Simulation summary

Compound & Space group & Case & Theory & Remark & Result \\
\hline
Dy2O3 & Ia-3 & P on O's site & DD-RSH-CAM & - & nearest-neighbour P–O distance, charge state +7 1.51 Å; off-center distance of the P dopant, charge state +7 1.95 Å \\
ceria (CeO2) & Fm-3m & interstitial P & HSE06 & this charge state isn't settled & nearest-neighbour P–O distance, charge state +5 1.52 Å; nearest-neighbour P–O distance, charge state +4 1.52 Å; nearest-neighbour P–O distance, charge state 0 1.59 Å; nearest-neighbour P–O distance, charge state -1 1.63 Å \\